I adsorbed on clean InP(110), coverage 8.2 nm⁻², removal of one surface atom as InI3(g), 1.47 nm² supercell; RPBE//r2SCAN+rVV10 (remark: not checked against measurements; a rebuilt layer, which a real surface needn't reach; an upper bound); energy required for removal at the least strongly held site found, any ligands being taken from the surface -0.34 eV
beta-gallia in C2/m, Ba-for-Ga substitution, tetrahedrally coordinated Ga site, charge state -1; r²SCAN; distance of the barium atom from its nominal lattice position 0.09 Å
amorphous In-Zn oxide (In:Zn = 2:1), O atom (bonded to 3 In; 2.58 Å from the defect) at an O vacancy with one H 3.1 Å away (charge -1; as H on metal; the missing O was bonded to 3 In; the metals nearest to the vacant site are In at 1.5 Å, In at 2.1 Å, In at 2.4 Å, Zn at 2.4 Å and In at 3.6 Å); r²SCAN (remark: such values missed their lab check; a learned potential made the glass; it may ionize in a larger cell; metals trap two of the electrons, and in HSE06 such forms are almost never as stable as charge +1; includes a lasting rearrangement of the glass); ¹⁷O C_Q 4.63 MHz; quadrupole asymmetry parameter η 0.20
H_O (one H on an O site) in amorphous In-W-Zn oxide with In:W:Zn = 3:1:2, averaged over sites, E_F = CBM, ½O2 and ½H2 references; r²SCAN (remark: a learned potential made the glass; not checked against measurements; single trapped electrons weren't searched, and may be lower in hybrids); E_f (q = +1) 3.34 eV
Ir(100) slab with an Al(CH3) adsorbate layer, supercell area of 1.19 nm²; optB88-vdW//rev-vdW-DF2 (remark: not checked against measurements; lies above a mixture of thinner and denser layers in rev-vdW-DF2); average formation energy per adsorbate with respect to solid Al, CH4 gas and H2 gas, 3.4 adsorbates/nm² -2.41 eV; average formation energy per adsorbate with respect to solid Al, CH4 gas and H2 gas, 5.0 adsorbates/nm² -2.44 eV
C-for-Si substitution in the near-interface region of SiO2 on polar-oriented 4H-SiC, 2.1 Å into the amorphous SiO2 from interface 1, the Si face, (0001), of 4H-SiC against SiO2, at a site bonded to 4 O, Fermi level at the VBM of 4H-SiC, against graphite and Si; HISS (remark: one site in one model; not checked against measurements); E_f (q = +1) 8.09 eV
dissociative ionization of gaseous SbCl2(NiPr2) to SbCl2⁺ + NiPr2 + 2e⁻ by electron impact; r2SCAN-D4//ωB97X-D3(BJ) (remark: not checked against measurements); E_th (thermochemical, 0 K) 10.49 eV
(111) face of bare aluminum, ordered monolayer of the alcohol C10H5F17O (R-OH → RO* + ½ H2, R = 1H,1H,2H,2H-perfluorodecyl), molecules packed at 3.63 per nm², 1 to a cell; BEEF-vdW on rev-vdW-DF2 geometries (remark: not checked against measurements; a thicker slab binds a little more weakly); reaction energy per molecule relative to the uncoated surface and gas-phase molecules (negative = favorable) -1.71 eV